clean platinum (111) surface, reaction Hf(NMe2)4 → Hf(NMe2)3* + NMe2* (Hf(NMe2)4 = tetrakis(dimethylamido)hafnium) at a full inhibitor layer of aniline (bound by aniline → aniline*; 1.8 per nm²), 1.67 nm² periodic slab, gas held at 10 Pa by transition-state theory on optB88-vdW//r2SCAN+rVV10 (remark: not checked against measurements; an unconfirmed saddle; other bonds change too; the inhibitors move aside, over an unknown barrier; the product can fall back, so it assumes a further step that takes 1 s; with estimated vibrations) => log10 of the net rate per site in s⁻¹, ignoring competing reactions (150 °C) -12.7, log10 of the net rate per site in s⁻¹, ignoring competing reactions (250 °C) -11.7, log10 of the net rate per site in s⁻¹, ignoring competing reactions (350 °C) -11.7
a-Si3N4 slab terminated by NH2 (4.3 nm⁻²) and NH (4.3 nm⁻²), reaction N-H* + Hf(NMe2)4 → N-Hf(NMe2)3* + HNMe2 (Hf(NMe2)4 = tetrakis(dimethylamido)hafnium) at a full inhibitor layer of 2,2,6,6-tetramethyl-3,5-heptanedione (enol) (bound by Hthd + NH2* → C11H19O2* + NH3; 1.7 per nm²), less one molecule per cell,, 1.16 nm² periodic slab, gas held at 10 Pa by transition-state theory on optB88-vdW//r2SCAN+rVV10 (remark: not checked against measurements; its edge-sharing tetrahedra may be unusually reactive; one patch of a glass that a learned potential made; the reference layer relaxed to a lower form; the slab has a lower form; with estimated vibrations) => log10 of the net rate per site in s⁻¹, ignoring competing reactions (150 °C) -6.5, log10 of the net rate per site in s⁻¹, ignoring competing reactions (250 °C) -6.5, log10 of the net rate per site in s⁻¹, ignoring competing reactions (350 °C) -6.7
amorphous HfO2 with 6.7 OH per nm², reaction C6H11O* + H2O → C6H12O + OH* at a full inhibitor layer of 3-hexyne (bound by hexyne + H* → C6H11*; 2.5 per nm²), 1.19 nm² cell, gas at 10 Pa by transition-state theory on rev-vdW-DF2//r2SCAN+rVV10 (remark: r2SCAN+rVV10 missed its lab check on layers' densities and losses; one patch of a glass that a learned potential made) => log10 of the net rate per site in s⁻¹, ignoring competing reactions (150 °C) 1.4, log10 of the net rate per site in s⁻¹, ignoring competing reactions (250 °C) 1.6, log10 of the net rate per site in s⁻¹, ignoring competing reactions (350 °C) 1.5, log10 of the net rate per site in s⁻¹, ignoring competing reactions (450 °C) 1.4
hydroxylated m-ZrO2(-111) with 4.5 bridging OH/nm², reaction O-H* + Hf(NMe2)4 → O-Hf(NMe2)3* + HNMe2 (Hf(NMe2)4 = tetrakis(dimethylamido)hafnium) at a full inhibitor layer of acetylacetone (enol) (bound by Hacac + OH* → C5H7O2* + H2O; 3.0 per nm²), 1.33 nm² periodic slab, gas held at 10 Pa by transition-state theory on ωB97M-V//r2SCAN+rVV10 (remark: not checked against measurements; a higher saddle may lie on the way; an unconfirmed saddle; the separated products may be too high; with estimated vibrations) => log10 of the net rate per site in s⁻¹, ignoring competing reactions (150 °C) -31.6, log10 of the net rate per site in s⁻¹, ignoring competing reactions (250 °C) -27.1, log10 of the net rate per site in s⁻¹, ignoring competing reactions (350 °C) -24.1
clean ruthenium (0001) surface, reaction Ru(EtCp)2 → C14H17Ru* + H* (by C-H scission; Ru(EtCp)2 = bis(ethylcyclopentadienyl)ruthenium) at a full inhibitor layer of butylamine (bound by BuNH2 → C4H10N* + ½ H2; 2.5 per nm²), less one molecule per cell,, 1.57 nm² periodic slab, gas held at 10 Pa by transition-state theory on rev-vdW-DF2//r2SCAN+rVV10 (remark: not checked against measurements; a higher saddle may lie on the way; an unconfirmed saddle; the inhibitors move aside, over an unknown barrier; with estimated vibrations) => log10 of the net rate per site in s⁻¹, ignoring competing reactions (150 °C) 4.2, log10 of the net rate per site in s⁻¹, ignoring competing reactions (250 °C) 4.1, log10 of the net rate per site in s⁻¹, ignoring competing reactions (350 °C) 4.1
OH-terminated amorphous Al2O3 (7.2 OH nm⁻²), reaction [C6H4N3]* + Mo(CO)6 → [C6H4N3]Mo(CO)5* + CO at a full inhibitor layer of benzotriazole (bound by benzotriazole + OH* → C6H4N3* + H2O; 3.6 per nm²), 1.11 nm² periodic slab, gas held at 10 Pa by transition-state theory on ωB97M-V//r2SCAN+rVV10 (remark: not checked against measurements; one patch of a glass that a learned potential made; the slab has a lower form; with estimated vibrations) => log10 of the net rate per site in s⁻¹, ignoring competing reactions (150 °C) -13.1, log10 of the net rate per site in s⁻¹, ignoring competing reactions (250 °C) -10.6, log10 of the net rate per site in s⁻¹, ignoring competing reactions (350 °C) -8.9
a-SiO2 in the dried state (surface concentration of free OH: 1.4/nm²) with Si sites that are strained and exposed, reaction MoO2Cl2 → MoO2Cl2* (in which the surface's O-Si bond parts) at a full inhibitor layer of (dimethylamino)trimethylsilane (bound by SiMe3(NMe2) → SiC3H9* + C2H6N*; 0.7 per nm²), 1.45 nm² periodic slab, gas held at 10 Pa by transition-state theory on r2SCAN+rVV10 (remark: not checked against measurements; an unconfirmed saddle; one patch of a glass that a learned potential made; the product can fall back, so it assumes a further step that takes 1 s; the slab has a lower form; with estimated vibrations) => log10 of the net rate per site in s⁻¹, ignoring competing reactions (250 °C) -0.4, log10 of the net rate per site in s⁻¹, ignoring competing reactions (400 °C) -1.5, log10 of the net rate per site in s⁻¹, ignoring competing reactions (550 °C) -3.6
NH2/NH3-terminated AlN(0001), with NH2 on 3/4 and NH3 on 1/4 of the topmost Al atoms, reaction N-H* + Si(nPr)(OMe)3 → N-Si(nPr)(OMe)2* + MeOH (Si(nPr)(OMe)3 = trimethoxy(propyl)silane), 1.00 nm² periodic slab, gas held at 10 Pa by transition-state theory on rev-vdW-DF2//r2SCAN+rVV10 (remark: this method missed its lab check on sticking probabilities; a higher saddle may lie on the way; the polar slab has an unscreened field) => log10 of the net rate per site in s⁻¹, ignoring competing reactions (150 °C) -16.2, log10 of the net rate per site in s⁻¹, ignoring competing reactions (250 °C) -14.0, log10 of the net rate per site in s⁻¹, ignoring competing reactions (350 °C) -12.5, log10 of the net rate per site in s⁻¹, ignoring competing reactions (450 °C) -11.4